DFT results

Q: What does LDA give for As substituting for Se (next to 1 Ca, 4 Mg and 1 Mn) in CaMg2MnSe4 (Fmmm) (1 in 16) (remark: doubtful: it includes the strain energy of another functional's geometry)?
A: The substitution energy is 1.9 eV.

Q: What does r2SCAN give for Ga substituting for Zn in Ca2Ag5Zn2 (P4/mmm) (1 in 8)?
A: The substitution energy is -0.2 eV.

Q: What does SCAN+rVV10 give for Hf substituting for Sn in L12 Ni3Sn (Pm-3m) (1 in 8) (remark: doubtful: it includes the strain energy of another functional's geometry)?
A: The substitution energy is -1.5 eV.

Task: estimate the rSCAN result for Sb substituting for Pb (site 2 of 7) in Pb7SnSe3Te5 (P1) (1 in 14) (remark: doubtful: it includes the strain energy of another functional's geometry).
Answer: substitution energy 1.7 eV

Task: estimate the r2SCAN result for S at the Cl position (S_{Cl}) (1-fold site) in Rb2PdHg2Cl8 (C2/m, No. 12) (site fraction 1/16).
Answer: substitution energy 1.8 eV

Task: estimate the SevenNet-0 (machine-learned potential) result for Pd substituting for Ni in Ni3C (P6322) (1 in 18).
Answer: substitution energy 0.5 eV

Q: What does optPBE-vdW give for Sn at the Hf position (Sn_{Hf}) (13-fold site) in Hf5Te4 (I4/m, No. 87) (site fraction 1/15) (remark: doubtful: it includes the strain energy of another functional's geometry)?
A: The substitution energy is 1.8 eV.

Q: What does PBEsol give for Cl at the O position (Cl_{O}) (next to 2 B) in okayamalite (Ca2B2SiO7) (site fraction 1/28)?
A: The substitution energy is 8.3 eV.

Q: What does r2SCAN give for Bi at the Zr position (Bi_{Zr}) in Y5Zr3N8 (R-3m, No. 166) (site fraction 1/6)?
A: The substitution energy is 6.4 eV.

Task: estimate the r2SCAN+SOC result for Al at the In position (Al_{In}) (site 1 of 3) in Ag2In (P-6m2, No. 187) (site fraction 1/16) (remark: doubtful: it includes the strain energy of another functional's geometry).
Answer: substitution energy 0.0 eV

Task: estimate the r2SCAN+rVV10 result for Sb substituting for Ru in NaBa3Ru2O9 (P63/mmc) (1 in 4) (remark: not the ground state; doubtful: it includes the strain energy of another functional's geometry).
Answer: substitution energy -1.2 eV

Task: estimate the PBEsol result for Ru at the Al position (Ru_{Al}) (next to 6 Al and 6 Co) in Co2Al5 (P63/mmc, No. 194) (site fraction 1/20).
Answer: substitution energy 1.0 eV

Q: What does TM give for Cd at the Zn position (Cd_{Zn}) in Nb4ZnSnC2 (P-6m2, No. 187) (site fraction 1/4) (remark: doubtful: it includes the strain energy of another functional's geometry)?
A: The substitution energy is 0.2 eV.

Q: What does r2SCAN+rVV10 give for Pb at the Mo position (Pb_{Mo}) (next to 9 Mo, 2 Ta and 3 Ti) in Ti3TaMo8 (Immm, No. 71) (site fraction 1/24)?
A: The substitution energy is 2.0 eV.

Q: What does MACE-MPA-0 (machine-learned potential) give for Cr at the Au position (Cr_{Au}) in L12-ordered Au3Cu (site fraction 1/24)?
A: The substitution energy is 0.4 eV.

Task: estimate the PET-MAD-S 1.6 (machine-learned potential) result for Sb at the As position (Sb_{As}) (site 4 of 4) in Al7P3As4 (P1, No. 1) (site fraction 1/8).
Answer: substitution energy 1.1 eV

Task: estimate the PBEsol result for As substituting for Si in Y3Ag3Si2Ge (P31m) (1 in 6).
Answer: substitution energy -0.7 eV

Task: estimate the rev-vdW-DF2 result for Zn at the Si position (Zn_{Si}) in TaNiSi (R-3m, No. 166) (site fraction 1/8) (remark: doubtful: it includes the strain energy of another functional's geometry).
Answer: substitution energy 0.9 eV

Task: estimate the LDA result for Br at the S position (Br_{S}) in Zr3N2S (P63/mmc, No. 194) (site fraction 1/6) (remark: doubtful: it includes the strain energy of another functional's geometry).
Answer: substitution energy 2.0 eV

Q: What does r2SCAN+SOC give for Se at the S position (Se_{S}) (next to 1 Cu and 2 Pt) in lisiguangite (CuPtBiS3) (site fraction 1/24) (remark: doubtful: it includes the strain energy of another functional's geometry)?
A: The substitution energy is 0.3 eV.

Q: What does r2SCAN+rVV10 give for Ge at the Ga position (Ge_{Ga}) (site 5 of 7) in Ga7AlTe4Se4 (P3m1, No. 156) (site fraction 1/21)?
A: The substitution energy is 1.4 eV.

Task: estimate the HSE06 result for Li at the Mg position (Li_{Mg}) in MgRhZn (I4mm, No. 107) (site fraction 1/9) (remark: doubtful: it includes the strain energy of another functional's geometry).
Answer: substitution energy 0.4 eV

Q: What does PBEsol give for Se substituting for O (5-fold site) in YVO3 (Pnma) (1 in 24)?
A: The substitution energy is 5.7 eV.

Q: What does SevenNet-l3i5 (machine-learned potential) give for Ga at the Ge position (Ga_{Ge}) (next to 1 S and 5 Te) in Ge6SSeTe4 (Pm, No. 6) (site fraction 1/24)?
A: The substitution energy is -0.2 eV.